* Ni5Ag (P4/mmm): PBEsol+DMFT largest lasting moment of a d shell in the paramagnet 0.378 μB, largest instantaneous moment of a d shell 1.041 μB, mass enhancement of the quasiparticles 2.459
* Hg4BeSeTe4 (#160): r2SCAN meta-GGA lowest optical phonon at the zone centre (negative if imaginary) 15.06 cm⁻¹
* ScGaAl2N4 (P3m1), +0.5% uniaxial strain along [0001]: DFT (PBEsol) lowest optical phonon at the zone centre (negative if imaginary) 111.0 cm⁻¹, mean lattice thermal conductivity at 300 K 68.69 W/(m K), lattice thermal conductivity across the c axis at 300 K 87.51 W/(m K), lattice thermal conductivity along the c axis at 300 K 31.07 W/(m K), mean lattice thermal conductivity at 300 K with a single isotope of each element 70.19 W/(m K)
* TaNbFe (#74): r2SCAN meta-GGA volume 16 Å³/atom
* Cd2B (P-3m1): DFT-LDA formation energy 0.3 eV/atom
* CaAuCu4 (#216): vdW-DF2 density of states within about 0.2 eV of the Fermi level 0.459 states/eV per atom
* LiYOSe (#160): r2SCAN+D3(BJ) static dielectric constant 14
* Sr3Ag2Mg2P4 (P-3m1): HSE06 hybrid DFT volume 23 Å³/atom
* MgPdCuGe (F-43m): DFT-LDA volume 14 Å³/atom
* K2NiF2Br2 (#12): r2SCAN+rVV10 net magnetic moment 0.3 μB/atom
* Ce2Ru2Zn (#71): r2SCAN meta-GGA (remark: without LO-TO splitting) highest zone-center phonon frequency 225 cm-1
* RbMgSb (#129): DFT-LDA hole mass (harmonic mean over directions) 0.453 m_e